DFT results

compound; space group; method; result
As1 Ce1 Cl2 Cs2 S3; Pnma; r2SCAN+rVV10; "closest As–S contact distance 2.24 Å; closest Ce–Cl contact distance 2.87 Å; closest Cs–S contact distance 3.38 Å"
Am1 B4 Fe3 O12; C2; r2SCAN+U; "closest B–O contact distance 1.36 Å; closest Fe–O contact distance 1.95 Å; closest Am–O contact distance 2.36 Å"
Ba1 Co1 P2 Rh1; I-4m2; DFT-r2SCAN; "closest Co–P contact distance 2.28 Å; closest Rh–P contact distance 2.28 Å; closest Ba–P contact distance 3.38 Å"
Fe1 Mn1 Pd3; C2/m; DFT-r2SCAN; "smallest iron–iron separation d_min 2.46 Å; closest Mn–Pd contact distance 2.63 Å"